Within hybrid DFT (HSE06), an O vacancy near the interface of SiO2 on Si(110) (0.6 Å into the amorphous SiO2 from interface 2, at a site bonded to 2 Si) (remark: one site in one model; one charge is only metastable; this method missed its lab check) is found to have a defect level (+1/0) above E_V of silicon of -2.54 eV, an E_CBM(Si) − ε(+1/0) of 3.67 eV, an E(+1/0) − E_V, with E_V of amorphous SiO2 of 1.06 eV and a (+1/0) charge transition level below the CBM of amorphous SiO2 of 6.42 eV.